Simulation summary

Lu-doped wurtzite GaN with Lu on 50% of cation sites, stress-free, one Ga24Lu24N48 SQS, homogeneous ferroelectric reversal along the path through the layered-hexagonal nonpolar reference; HSE06 on r²SCAN+rVV10 geometries (remark: not checked against measurements); switching barrier 138.5 meV per formula unit
H/Si(110) (H-capped everywhere but the reacting site), band of the symmetric Si-H stretch of SiH2 bonded to Cl and Ge (one mode per cell) at the reacting site after the step SiH2Cl2(g) → SiH2Cl* + Cl* (at two bonded surface atoms (bare Ge and bare Ge)), in-plane cell area of 1.3 nm²; DFT-PBEsol (remark: the product may have lower forms); mean length of the stretching bonds 1.497 Å
cubic BAs (F-43m, No. 216), Fe_i center; hybrid DFT (HSE06) (remark: a lower state may be missing; this method missed its lab check on levels); emission width at 300 K (electron capture at charge +1) 0.19 eV
reaction Ru(C2H5)Cp(CO)* → Ru(C2H5)(CO)* + (Cp)* on Ru(10-15); rev-vdW-DF2 (remark: the barrier may be too low, as DFT didn't follow the whole path; the barrier may be far too high, as the path may not begin at the reactant's lowest pose); Ru-C distance in the transition state (breaking bond) 2.65 Å; magnitude of the transition state's imaginary frequency (rigid slab) 58 cm-1; net Bader charge on the adsorbate in the transition state -0.63 e; zero-point correction to the forward barrier 0.00 eV
zinc-blende CdS, Ta_i center; r²SCAN with HSE06 band edges (remark: a lower state may be missing; spin-orbit coupling matters here, and is left out; less sure for a partly filled d or f shell); transition level above valence band (+2/+1) 1.82 eV; transition level below conduction band (+2/+1) 0.29 eV
zinc blende GaN with Yb on 4.17% of the cation sites, stress-free, one quasi-random Ga46Yb2N48 cell; DFT (LDA) (remark: not checked against measurements); lattice constant a 4.483 Å
In-Ga-Zn oxide (amorphous, 3:1:2 metal atomic ratio), In atom (neighbours O at 2.08, 2.13, 2.27, 2.29 and 2.32 Å; H at 1.95 Å; nearest metal Zn at 3.18 Å; 1.95 Å from the defect) at an O vacancy holding one H (charge +1; as H on metal; the missing O was bonded to 4 In; nearest metals In at 2.1 Å, In at 2.3 Å, In at 2.3 Å, In at 2.5 Å and Ga at 3.5 Å); HSE06 on r²SCAN geometries (remark: such values missed their lab check, which had only other elements; a learned potential made the glass); quadrupole coupling C_Q of ¹¹⁵In 267 MHz; field-gradient asymmetry η 0.69
gas-phase dissociative electron attachment e⁻ + Ti(OMe)2 → Ti(OMe) + OCH3⁻; ωB97M-V//ωB97X-D3(BJ) (remark: not checked against measurements; a ground state's spin is unsure); thermochemical threshold energy at 0 K 3.41 eV
reaction Al(C2H5)2(Cp)* → Al(C2H5)(Cp)* + C2H5* on Al/Ni-terminated NiAl(110); rev-vdW-DF2; Al-C distance in the transition state (breaking bond) 2.58 Å; magnitude of the transition state's imaginary frequency (rigid slab) 55 cm-1; net Bader charge on the adsorbate in the transition state -0.13 e; zero-point correction to the forward barrier 0.03 eV
cleavage of the Co(CO)(NO)–PH3 bond in gas-phase Co(CO)(NO)(PH3); PBE0-D3(BJ)//ωB97X-D3(BJ) (remark: not checked against measurements); bond dissociation energy at 0 K 1.19 eV
cyclic fragment cyclo[CH2CH2CH2CH2CH2CH2CHCH] adsorbed on the θ-CuAl2(001) surface with Al termination; optB88-vdW//rev-vdW-DF2 (remark: the same calculation in rev-vdW-DF2 missed its lab check); adsorption energy (negative if bound) -1.29 eV; formation energy (against CH4(g) and H2(g)) 5.53 eV
transition state for diffusion of F into the Al-terminated γ-TiAl(110) surface, indices of the four-atom cell, 1.5 F atoms/nm², between its most stable site on the surface and that up to 2.15 Å deep; rev-vdW-DF2; height of F above the clean surface's top atoms -1.92 Å; distance from F to the nearest Al 1.83 Å; distance from F to the nearest Ti 1.97 Å; Bader charge of F -0.99 e
Ge(100)-(2×1) with one H on each dimer atom and adsorbed ZrCl4, 0.78 intact molecules per nm²; HSE06-D3//r²SCAN+rVV10 (remark: not checked against measurements); adsorption energy (negative if bound) -0.82 eV
amorphous HfO2 with 6.7×10¹⁴ OH/cm², reaction [C4H9S]* + Ru(EtCp)2 → EtCp* + [C4H9S]Ru(EtCp) (Ru(EtCp)2 = bis(ethylcyclopentadienyl)ruthenium) at a full inhibitor layer of butanethiol (bound by BuSH + OH* → C4H9S* + H2O; 3.3 per nm²), less one molecule per cell,, A = 1.19 nm², P = 10 Pa; transition-state theory on rev-vdW-DF2//r²SCAN+rVV10 (remark: not checked against measurements; a lower path may exist; from a constrained structure, not a true saddle; one patch of a glass that a learned potential made; the constraint may raise the top; the true top may be higher; with estimated vibrations); log10 of the rate constant of the reaction from the adsorbed state in s⁻¹ (250 °C) -25.6
gas-phase dissociative ionization e⁻ + AlHEt → AlEt⁺ + H + 2 e⁻; CCSD(T)//ωB97X-D3(BJ) (remark: not checked against measurements); thermochemical threshold energy at 0 K 9.54 eV
oxygen-deficient Y-doped rutile TiO2 (2 Ti-site Y and 1 O vacancy in 24 f.u.), stress-free P1 phase, most stable arrangement tested, ideal rutile frame with a ≤ b, single-domain state at fixed strain and 0 K; DFT (LDA) (remark: the same calculation in r2SCAN+rVV10 missed its lab check; the rutile cell can't hold a distortion that may lower it; a very soft mode makes the permittivity uncertain along one axis; the cell is polar, so this may be a frozen ferroelectric's response; undoped rutile TiO2 comes out much too soft); mean static permittivity 161; static permittivity along a 85.2; static permittivity along b 97.2; static permittivity along c 301
gas-phase dissociative electron attachment e⁻ + Hf(NMe2)3(OMe) → Hf(NMe2)3 + OCH3⁻; r²SCAN-D4//ωB97X-D3(BJ) (remark: not checked against measurements); thermochemical threshold energy at 0 K 3.65 eV
zinc-blende BP (F-43m), Cl on P's site, charge +2, no free-carrier scattering, 1e20 defects/cm³; r²SCAN + T-matrix and Boltzmann transport (remark: this method missed its lab check on dopants that give free carriers); lattice thermal conductivity at 300 K (with only the defect's mass change) 457 W/(m K); lattice thermal conductivity at 300 K (with only the defect's force-constant change) 175 W/(m K)
aqueous cleavage of the Al-O bond of Al(OH)2(H2O)-OSi(OH)3 (a cluster model of a silicate of Al) by acetic acid, extra explicit waters: 3, etchant: 1 M, path: new group binds to the metal first; LC-ωPBE-D3(BJ)/SMD//B3LYP-D4 (remark: this method missed its lab check; the change with temperature is unreliable; the metal has fewer neighbors than in many solids, so may react far more easily than its film; the metal may hold too few waters; ωB97M-V's barriers on metals are below measured ones; forms with a further bridge, which can be much lower, were left out); log10 of the Eyring rate per bond in s⁻¹ (80 °C, 1 mol/L of etchant) 6.6
In-Ga-Zn oxide (amorphous, 1:1:4 metal atomic ratio), Zn atom (neighbours O at 1.93, 1.93 and 2.03 Å; H at 1.66 Å; nearest metal Zn at 2.92 Å; 1.66 Å from the defect) at an O vacancy holding two H (charge 0; as two H on metals; the missing O was bonded to 4 Zn; nearest metals Zn at 1.9 Å, Zn at 2.0 Å, Zn at 2.1 Å, Zn at 2.1 Å and Zn at 3.7 Å); LAK ΔSCF on r²SCAN geometries (remark: not checked against measurements; a learned potential made the glass; includes a lasting rearrangement of the glass); core-level Zn 2p binding-energy shift (relative to its element's mean in the defect-free film) -0.05 eV
SnS-type SnSe monolayer, coherent single-domain switching under +1% biaxial strain, lattice vectors fixed; DFT (LDA) (remark: not checked against measurements); switching barrier 0.40 meV per 4-atom cell
Al–Ni pair (neutral atoms, isolated), μ < 0 if Ni is δ−, lowest-energy electronic solution found; scalar-relativistic r²SCAN; dipole moment (0.2 Å apart) -5.20 D; dipole moment (0.25 Å apart) -2.73 D; dipole moment (0.3 Å apart) -2.57 D; dipole moment (0.35 Å apart) -2.25 D; dipole moment (0.4 Å apart) -0.48 D; dipole moment (0.45 Å apart) 0.26 D
glassy InGaZnO4, Zn atom (bonded to 4 O; 3.72 Å from the defect) at an O vacancy holding one H (charge +1; as H on metal; the missing O was bonded to 2 In and 2 Zn; nearest metals In at 2.0 Å, Zn at 2.2 Å, Zn at 2.2 Å, In at 2.6 Å and Zn at 3.2 Å); DFT (r2SCAN) (remark: such values missed their lab check; a learned potential made the glass; the sign means little, as η is near 1); quadrupole coupling C_Q of ⁶⁷Zn 15.8 MHz; field-gradient asymmetry η 0.91
Na–Y pair (neutral atoms, isolated), lowest-energy state found, separate α and β spatial orbitals; scalar-relativistic r²SCAN; net number of unpaired spins (2.6 Å apart) 2; net number of unpaired spins (2.8 Å apart) 2